DFT results

formula; symmetry; case; functional; result; experiment
FeCo₃Pt; P2₁/m, monoclinic; -; DFT (r2SCAN); states at the Fermi level 0.68 per eV per atom; -
C₂₂H₂₂CuN₈O₄; P1̄, triclinic; -; r²SCAN+rVV10; "electrons per atom (filled shells, N 2p) 3.7; band centre from the valence band top (filled shells, N 2p) -4.78 eV; electrons per atom (filled shells, H 1s) 0.6; band centre from the valence band top (filled shells, H 1s) -6.30 eV"; -
ScHf₅Fe₆; Immm, orthorhombic; -; DFT (r2SCAN); "mean Bader basin volume (Sc) 10.0 Å³; mean Bader basin volume (Hf) 13.6 Å³; mean Bader basin volume (Fe) 17.3 Å³"; -
Sc8As3NS3; R-3m; -; DFT (r2SCAN); "states at the Fermi level per eV per atom of its element (Sc 3d) 0.90; states at the Fermi level per eV per atom of its element (As 4s) 0.004; states at the Fermi level per eV per atom of its element (As 4p) 0.099; states at the Fermi level per eV per atom of its element (N 2p) 0.024; states at the Fermi level per eV per atom of its element (S 3p) 0.065"; -
CaScFe2Si2C; Cm; -; DFT (r2SCAN); formation energy -0.4 eV/atom; -
V2Pd5Au; Pbam; -; DFT (r2SCAN); volume 15 Å³/atom; -
FeNbTe2; Pmna; -; r²SCAN+rVV10; "resistivity times mean free path along worst axis 89.1 ×10⁻¹⁶ Ω m²; spin polarisation of current -9 %"; -
Mg₇In₂Ga; P3m1, trigonal; -; DFT (r2SCAN); resistivity times mean free path along worst axis 23.6 ×10⁻¹⁶ Ω m²; -
FeMoN₂; P6₃/mmc, hexagonal; -; DFT (r2SCAN); "log moment slope with log volume 0.31; hydrostatic bulk modulus 279 GPa"; -
Cs₂YP₂S₇; C2, monoclinic; -; r²SCAN+rVV10; volume 27 Å³/atom; -
Mg₆Ga₂N; Fm3̄m, cubic; -; DFT (r2SCAN); "wavelength (dip in reflectance) 620 nm; reflectance (dip in reflectance) 48 %"; -
Na₆CuF₈; I4/mmm, tetragonal; -; hybrid DFT (HSE06); theoretical band gap 4.5 eV; -
V₅Mn₄Co; P4/mmm, tetragonal; -; DFT (r2SCAN); "field gradient Vzz (Co) 0.43 ×10²¹ V/m²; field gradient's asymmetry (Co) 0.00; quadrupole coupling size (Co) 4.40 MHz; highest NQR line (Co) 0.942 MHz"; -
CsLaCdO₃; P2₁/m, monoclinic; -; DFT (r2SCAN); "electrons per atom (filled shells, Cd 4d) 9.9; band centre from the valence band top (filled shells, Cd 4d) -6.82 eV; electrons per atom (filled shells, O 2p) 5.0; band centre from the valence band top (filled shells, O 2p) -1.03 eV"; -
W₆Mo₂Cr; Fmmm, orthorhombic; -; DFT (r2SCAN); states at Fermi level with spin-orbit coupling 0.45 per eV per atom; -
EuAgMo₂O₈; I4̄, tetragonal; Mössbauer hyperfine parameters of 151Eu; DFT (r2SCAN); isomer shift against EuF3 (Eu) -0.5 mm/s; -
Na₂Nb₃Cl₉; C2/m, monoclinic; -; DFT (r2SCAN); "nearest neighbours (Nb–Cl) 2.45 Å; nearest neighbours (Na–Cl) 2.82 Å"; -
Y₆Al₂SiS₁₄; P3, trigonal; -; r²SCAN+SOC; "valence split off energy 0.10 eV; valence spin splitting 8 meV; valence spin splitting coefficient α 0.13 eV Å; conduction spin splitting 12 meV"; -
CaGa₂Te₄; Cccm, orthorhombic; -; r²SCAN+rVV10; "gap slope with pressure -77.5 meV/GPa; theoretical gap slope with log volume 2.37 eV; theoretical least direct gap slope with log volume 1.21 eV; hydrostatic bulk modulus 30.6 GPa"; -
NiRh₂B; Pnma, orthorhombic; -; DFT (r2SCAN); states at the Fermi level 0.63 per eV per atom; -
Rb₂AsCl₃F₂; P1̄, triclinic; -; r²SCAN+rVV10; "mean Bader basin volume (Rb) 26.3 Å³; mean Bader basin volume (As) 13.7 Å³; mean Bader basin volume (Cl) 31.4 Å³; mean Bader basin volume (F) 15.8 Å³"; -
CaNiCuSi; R3m; -; DFT (r2SCAN); "permittivity at 633 nm (ε1) -4.2; permittivity at 633 nm (ε2) 8.5"; -
Cu₆TiGeSe₈; F4̄3m, cubic; -; DFT (r2SCAN); "elastic constant (C11) 82.9 GPa; elastic constant (C12) 66.0 GPa; elastic constant (C44) 24.0 GPa"; -
NH₄CoPO₄·H₂O; Pnma, orthorhombic; -; r²SCAN+U+rVV10; density 2.72 g/cm³; NH4CoPO4(H2O) (orthorhombic, Pmn21): density = 2.66 g/cm³
CuNiMnS4; Imma; -; DFT (r2SCAN); magnetic moment 0.3 μB/atom; -
EuCuScSeS2; Cmcm; -; DFT (r2SCAN); "quadrupole coupling size (Cu) 10.0 MHz; highest NQR line (Cu) 5.23 MHz; field gradient Vzz (Sc) 1.04 ×10²¹ V/m²; field gradient's asymmetry (Sc) 0.56; quadrupole coupling size (Sc) 5.54 MHz; highest NQR line (Sc) 1.15 MHz"; -
CaLaCoNbO₆; Pc, monoclinic; -; r²SCAN+U; elastic constant (C46) 1.9 GPa; -
Cu₂ZnSiTe₃S; Cm, monoclinic; -; DFT (r2SCAN); "hole mass (at 14° from the normal to the bc plane) 0.18 m_e; hole mass (at 14° from c) 0.82 m_e; hole mass (along b) 3.5 m_e"; -
Li₂W₂O₇ (lithium ditungstate); P1̄, triclinic; -; DFT (r2SCAN); electron effective mass 8.60 m_e; -
Zr4CoN2; Cmcm; -; DFT (r2SCAN); "states at the Fermi level per eV per atom of its element (Zr 4d) 0.46; states at the Fermi level per eV per atom of its element (Co 3d) 0.66; states at the Fermi level per eV per atom of its element (N 2p) 0.073"; -
Hf₂ON₂; P2/c, monoclinic; -; DFT (r2SCAN); formation energy -2.4 eV/atom; -
garnet-type Na₃Sc₂V₃O₁₂; -; -; DFT (r2SCAN); formation energy -2.9 eV/atom; -